Simulation summary

[r²SCAN+rVV10 shifted to the HSE06 gap] C9H10ClNO3S in P-1: lowest photon energy with direct absorption coefficient α_dir ≥ 1 μm⁻¹ = 4.96 eV, calculated excess of the optical onset over the energy gap = 0.25 eV, lowest photon energy with direct absorption coefficient α_dir ≥ 10 μm⁻¹ = 5.04 eV, α_direct at λ = 589 nm = 0.00 per μm, ideal solar cell efficiency for a 0.5 μm thick absorber with direct absorption only = 0.0 %
[r²SCAN shifted to the HSE06 gap + SOC] RbBi(SCN)4 in #18: lowest photon energy with direct absorption coefficient α_dir ≥ 1 μm⁻¹ = 2.90 eV, calculated excess of the optical onset over the energy gap = 0.05 eV, lowest photon energy with direct absorption coefficient α_dir ≥ 10 μm⁻¹ = 3.08 eV, α_direct at λ = 589 nm = 0.00 per μm, ideal solar cell efficiency for a 0.5 μm thick absorber with direct absorption only = 5.5 %